{"compound": "Li3Rh6SiGe2", "space_group": "Immm", "method": "HSE06", "bulk elastic modulus [GPa]": 201}
{"compound": "calcium copper phosphide CaCu2P", "space_group": "I-4m2", "method": "HSE06", "calculated energy gap [eV]": 0.00}
{"compound": "NbZr5N6", "space_group": "P4/mmm", "method": "PBEsol", "lowest ω_opt(Γ) (< 0 if imaginary) [cm^-1]": 91.97}
{"compound": "LaAuMn2 intermetallic", "space_group": "R3m", "method": "HSE06", "remark": "not the ground state", "net magnetic moment μ [μB/atom]": 2.10}
{"compound": "In2Ga4NP4As", "space_group": "P1", "system": "+0.5% (100) biaxial strain", "method": "PET-OMAD-S+D3(BJ) (machine-learned potential)", "remark": "without LO-TO splitting", "ω_max(Γ) [cm^-1]": 540}
{"compound": "platinum aluminum gallium germanide Pt4AlGa3Ge4", "space_group": "P-43m", "system": "+2% axial strain in the [001] direction", "method": "PBEsol", "average DOS within approximately ±0.4 eV of the Fermi level [states/eV per atom]": 0.310, "energy difference ΔE with respect to the unstrained lattice [meV atom⁻¹]": 1.296, "uniaxial stress (+ tensile, − compressive) [GPa]": 1.132}
{"compound": "Al3N2P", "space_group": "P3m1", "method": "SevenNet-0 (machine-learned potential)", "bulk elastic modulus [GPa]": 134}
{"compound": "SrLiZn intermetallic", "space_group": "P4/nmm", "method": "PBEsol", "remark": "without LO-TO splitting", "ω_max(Γ) [cm^-1]": 293}